Calculated properties

Formula	Symmetry	System	Functional	Remark	Formation energy relative to that of off-center Cl on Cu's site [eV]
CuAl2	I4/mcm	Cl at a vacancy of Al near Al on Cu's site	RPBE	not checked against measurements	-0.73